DFT results

Task: estimate the MACE-MPA-0 (machine-learned potential) result for K4CrPtF12 [R-3m] (+0.5% biaxial strain in the (0001) plane).
Answer: strain energy per atom 0.067 meV atom⁻¹ and mean in-plane stress (negative in compression) 0.114 GPa

Task: estimate the EAM (force field) result for FeNi$_5$ [No. 164] (+1.2% uniaxial strain along [0001]).
Answer: strain energy per atom 1.413 meV atom⁻¹ and tension-positive uniaxial stress 3.390 GPa

Q: What does rev-vdW-DF2 give for Ge$_2$SbAsTe$_5$ [No. 156] (+1% biaxial strain in the (0001) plane, other dimensions held)?
A: The strain energy per atom is 1.888 meV atom⁻¹ and the mean in-plane stress (negative in compression) is 1.046 GPa.

Q: What does Tersoff (force field) give for 4H-silicon carbide (-2% uniaxial strain along [11-20])?
A: The strain energy per atom is 5.883 meV atom⁻¹ and the tension-positive uniaxial stress is -9.087 GPa.